Simulation summary

reaction Rh(hfac)(CO)2* → Rh(CO)2* + hfac* on Rh(111) precovered with 10.2 Si per nm², 1.57 nm² cell, hfac: hexafluoroacetylacetonate / optB88-vdW//rev-vdW-DF2 (remark: the same calculation in rev-vdW-DF2 missed its lab check on clean surfaces' barriers; the surface itself rearranges) / activation barrier from the adsorbed reactant 0.28 eV
reaction Si2H6* → 2 SiH3* on Ru/Si-terminated CsCl-type RuSi(110) precovered with 2.1 tmm per nm², 0.97 nm² cell, tmm: trimethylenemethane / optB88-vdW//rev-vdW-DF2 (remark: the same calculation in rev-vdW-DF2 missed its lab check on clean surfaces' barriers; an adsorbate has partly split; it may split as it lands) / activation barrier from the adsorbed reactant 0.79 eV
the reaction cyclo[C(CHCH)CHCHCHCH]* → cyclo[C(CHC)CHCHCHCH]* + H* on Al/Ru-terminated RuAl(110) / RPBE//rev-vdW-DF2 / activation barrier from the adsorbed reactant 0.64 eV
the reaction NiHCl* → NiCl* + H* on Al-terminated NiAl(100) / r2SCAN+rVV10//rev-vdW-DF2 (remark: the same calculation in rev-vdW-DF2 missed its lab check) / activation barrier from the adsorbed reactant 0.75 eV
Si2Cl6(a) → SiCl2SiCl3(a) + Cl(a) on Si-terminated TaSi2(10-12) predosed to a coverage of 6.5 Br atoms/nm², supercell area of 1.53 nm² / rev-vdW-DF2 (remark: this method missed its lab check on clean surfaces' barriers; the barrier may be too high, as the path starts above the reactants' lowest state; the layer rearranges into a higher form than its reference, and a lower one may exist; DFT didn't follow the whole path) / activation barrier from the adsorbed reactant 2.24 eV / energy of the transition state relative to the gas-phase reactant 1.80 eV / energy of the transition state less that on the clean surface, both relative to the gas 2.01 eV
reaction Cu(CH3C(CH2)CH3)* → Cu* + CH3C(CH2)CH3* on Al/Cu-terminated η2-CuAl(001) (axes b < c < a) / RPBE//rev-vdW-DF2 / activation barrier from the adsorbed reactant 1.03 eV
the reaction NH3* → NH2* + H* on Ru(0001) precovered with 2.9 PF3 per nm², 1.02 nm² cell / RPBE//rev-vdW-DF2 / activation barrier from the adsorbed reactant 1.43 eV / reverse activation barrier from the separately adsorbed products 1.29 eV / energy of the transition state less that on the clean surface, both relative to the gas -0.09 eV
the reaction Ni(CH2CHCH2)(Cp)* → Ni(cyclo[CCHCHCHCH])(CH2CHCH2)* + H* on Ni/Si-terminated NiSi(111) precovered with 2.6 Si per nm², 1.16 nm² cell / RPBE//rev-vdW-DF2 / activation barrier from the adsorbed reactant 1.52 eV / energy of the transition state relative to the gas-phase reactant 1.02 eV
H-loss step CH3OH* → CH3O* + H* on the ScSi(010) slab (Sc/Si-terminated, bulk cell edges c < a < b) / optB88-vdW//rev-vdW-DF2 (remark: the same calculation in rev-vdW-DF2 missed its lab check) / activation barrier from the adsorbed reactant 0.41 eV / energy of the transition state relative to the gas-phase reactant -0.59 eV
the reaction Ir(EtCp)(CO)2* → Ir(CO)2* + (EtCp)* on Ir(111) / RPBE//rev-vdW-DF2 (remark: an adsorbate's ring lies on the surface, and has nearly left its metal) / activation barrier from the adsorbed reactant 0.29 eV
SiCl2(a) → SiCl(a) + Cl(a) on Si-terminated Mo3Si(110) predosed to a coverage of 14.8 N atoms/nm², supercell area of 1.35 nm² / r2SCAN+rVV10//rev-vdW-DF2 (remark: the same calculation in rev-vdW-DF2 missed its lab check on clean surfaces' barriers; the surface itself rearranges; the layer has a lower arrangement that the search missed; may include a further rebuilding of the surface) / activation barrier from the adsorbed reactant 0.80 eV
reaction AlH(MeCp)* → Al(MeCp)* + H* on Al-terminated D023-ZrAl3(110) / rev-vdW-DF2 (remark: this method missed its lab check) / activation barrier from the adsorbed reactant 0.21 eV